DFT (r2SCAN) run on a-InGaZnO4 (cooling rate 3 K/ps), In atom (bonded to 6 O at 2.10 to 2.25 Å), defect-free, melt-quenched sample 3 (remark: such values missed their lab check, which had only other elements; a learned potential made the glass) finished: quadrupole coupling C_Q of ¹¹⁵In = -200 MHz, field-gradient asymmetry η = 0.73